| compound | symmetry | case | functional | remark | result | expt. |
|---|---|---|---|---|---|---|
| AlIn₂La₆(101̄0) surface | P6̄2m | 7.3 Å film | mBEEF | - | near-Fermi-level density of states (DOS, window half-width ≈ 0.2 eV) 1.442 states/eV per atom | - |
| GaFeMn₂ | - | film, in (110) orientation,, about 8 Å thick | PBEsol+DMFT | - | maximum long-time d-shell magnetic moment in the paramagnetic phase 3.226 μB; maximum equal-time d-shell moment 3.446 μB | - |
| RhTiAs | Pnma | Zr_Ti defect, 25% Zr | optB88-vdW | doubtful: the average over energy may be far from the value at the Fermi level itself, and can even change the other way | near-Fermi-level density of states (DOS, window half-width ≈ 0.4 eV) 0.461 states/eV per atom | - |
| SiSbSe3 | R-3 | - | r2SCAN+D3(BJ) | - | cell volume per atom 26 Å³/atom | - |
| Sr7In3O2 | P2/m | Ge substituting for In (next to 2 In and 10 Sr), 1 in 6 | DFT (r2SCAN) | - | near-Fermi-level density of states (DOS, window half-width ≈ 0.4 eV) 0.322 states/eV per atom | - |
| YGeBi | Cmcm | V_Bi[0] defect, 30-atom cell, from the pure elements | DFT (LDA) | doubtful: it includes the strain energy of another functional's geometry | formation energy E_f -0.1 eV | - |
| Sn₂ZnCd₃O₈ | Imm2 | Zn_Cd[0] defect (4-fold site), 28-atom cell | hybrid DFT (HSE06) | - | theoretical widest DOS gap near the Fermi level E_F 2.019 eV; theoretical occupied-unoccupied gap 2.019 eV | - |
| Ni₃V(100) surface | Pmmn | 4.0 Å film | DFT (r2SCAN) | - | near-Fermi-level density of states (DOS, window half-width ≈ 0.2 eV) 1.155 states/eV per atom | - |
| ZnAu₂Pt | P4/mmm | V_Au[0] defect, 32-atom cell | DFT (PBEsol) | - | near-Fermi-level density of states (DOS, window half-width ≈ 0.4 eV) 0.222 states/eV per atom | - |
| AuUCsSe₃(110) surface | Cmcm | 12.0 Å film | DFT (PBEsol) | - | mean distance to the closest neighbouring atom 2.736 Å; distance between the top and bottom atomic planes of the slab 10.88 Å; smallest interatomic separation 2.456 Å | - |
| MoW₂SiC₄(112̄0) surface | P3m1 | 6.2 Å film | DFT (r2SCAN) | doubtful: the cells may differ in a second way, such as a distortion that only some of them made, so their differences needn't come from the stated change | mean distance to the closest neighbouring atom 1.942 Å; distance between the top and bottom atomic planes of the slab 4.503 Å | - |
| CuAsSe₂ | Pna2₁ | - | r2SCAN+D3(BJ) | - | heat of formation -0.1 eV atom⁻¹ | CuAsSe2 (phase not stated): formation enthalpy = -73.8 kJ/mol, or -0.191 eV/atom (298 K, EMF) |
| Zr3Al2 | P42/mnm | (100) surface, 11.4 Å film | DFT (r2SCAN) | - | theoretical electronic band gap 0.0 eV | bulk Zr3Al2 (P42/mnm): band gap = 0 eV (metallic, no gap) |
| CuHfSc | I4mm | Hf_Sc[0] defect, 27-atom cell | DFT (PBEsol) | - | near-Fermi-level density of states (DOS, window half-width ≈ 0.4 eV) 1.082 states/eV per atom | - |
| RuSr₂LiO₆ | Fm3̄m | Li_Ru[0] defect, 40-atom cell | DFT (r2SCAN) | - | near-Fermi-level density of states (DOS, window half-width ≈ 0.4 eV) 0.619 states/eV per atom | - |
| Ru₄WV₅(110) surface | P4/mmm | 8.5 Å film | PET-MAD-S 1.6 (machine-learned potential) | - | specific surface energy 2.7 J m-2 | - |